Relaxed structures from a DFT study of the aqueous cleavage of the Ti-N bond of TiF3-NH2 (a cluster model of the oxidised surface of a nitride of Ti) by HO2⁻ (keeping its O-O bond); 3 further explicit waters

They can include metastable forms and fragments. Learned potentials proposed many of the starting structures.

The reactants' complex (3 F, 9 H, 1 N, 5 O and 1 Ti atoms, charge -1, singlet), relaxed in B3LYP-D4 in a continuum of water:
19
pbc="F F F"
F -0.542 1.272 1.68
Ti -0.97 -0.471 1.051
F -1.512 0.282 -0.603
F -1.703 -0.928 2.705
N -2.237 -2.137 0.34
O 2.264 -0.3 -1.738
O 2.6 -0.158 -0.341
O 0.508 -1.223 0.862
O 0.418 1.676 -1.929
O 1.656 2.41 0.502
H -2.127 -2.979 0.911
H -3.231 -1.889 0.369
H 1.595 0.429 -1.882
H 1.836 -0.621 0.121
H 0.796 2.162 -1.163
H -2.027 -2.398 -0.627
H -0.349 1.204 -1.54
H 0.881 2.08 1.006
H 2.144 1.589 0.277

The products' complex (3 F, 9 H, 1 N, 5 O and 1 Ti atoms, charge -1, singlet), relaxed in B3LYP-D4 in a continuum of water:
19
pbc="F F F"
F -2.852 0.646 -2.319
Ti -1.882 0.586 -0.696
F -0.401 -0.008 -1.754
F -3.248 1.627 0.07
N 1.902 -0.786 -0.513
O -1.586 -0.558 0.801
O -2.521 -1.122 -0.182
O 1.884 1.759 0.692
O -0.653 1.991 -0.102
O 0.391 -2.34 1.316
H 2.103 0.105 -0.006
H 2.736 -1.138 -0.989
H 1.14 -0.577 -1.189
H 0.925 1.868 0.422
H 1.875 1.753 1.661
H -1.076 2.623 0.499
H 1.531 -1.488 0.163
H -0.372 -1.732 1.129
H 0.104 -3.209 0.998

An intermediate (3 F, 9 H, 1 N, 5 O and 1 Ti atoms, charge -1, singlet), relaxed in B3LYP-D4 in a continuum of water:
19
pbc="F F F"
F 0.5 2.02 -2.42
Ti -0.344 0.594 -1.537
F 0.561 -0.647 -2.721
F -1.841 0.714 -2.634
N 1.599 0.475 -0.419
O -0.879 -1.084 -0.616
O -0.552 -2.36 -1.207
O -0.995 1.481 -0.091
O -0.162 -1.43 1.949
O -0.309 1.216 2.53
H 1.878 1.382 -0.038
H 2.353 0.163 -1.035
H -0.469 -1.336 1.007
H -0.01 -2.074 -1.98
H -0.804 -2.018 2.373
H 1.563 -0.179 0.367
H -0.275 0.228 2.459
H -1.041 1.403 3.138
H -0.774 1.452 0.875

An intermediate (3 F, 9 H, 1 N, 5 O and 1 Ti atoms, charge -1, singlet), relaxed in B3LYP-D4 in a continuum of water:
19
pbc="F F F"
F -0.798 0.928 -1.385
Ti -0.513 1.687 0.4
F 0.515 1.793 1.97
F 0.252 3.229 -0.37
N -0.821 -0.439 0.998
O 1.792 0.713 -0.343
O 1.697 0.186 -1.683
O -2.032 2.184 0.851
O -2.708 -0.921 -1.9
O 2.472 -1.479 1.049
H -1.018 -0.517 1.998
H -0.006 -1.029 0.813
H 2.033 -0.098 0.187
H 0.732 0.319 -1.849
H -2.226 -1.716 -2.173
H -1.611 -0.861 0.503
H -2.008 -0.251 -1.743
H 2.176 -1.433 1.972
H 2.074 -2.295 0.705

The reactants' complex (3 F, 9 H, 1 N, 5 O and 1 Ti atoms, charge -1, singlet), relaxed in B3LYP-D4 in a continuum of water:
19
pbc="F F F"
F 1.13 0.742 1.551
Ti -0.398 1.408 0.583
F -1.549 1.18 2.065
F 0.413 0.904 -1.094
N -2.263 1.431 -0.615
O 1.514 -2.301 0.467
O 2.321 -1.596 1.431
O -0.155 3.053 0.581
O -0.962 -1.044 0.47
O 2.168 -0.967 -1.735
H -2.128 1.851 -1.538
H -2.602 0.478 -0.768
H 1.818 -1.912 -0.406
H 1.858 -0.719 1.513
H -1.424 -1.259 1.294
H -3.017 1.948 -0.157
H -0.13 -1.57 0.499
H 1.897 -1.378 -2.57
H 1.509 -0.248 -1.57
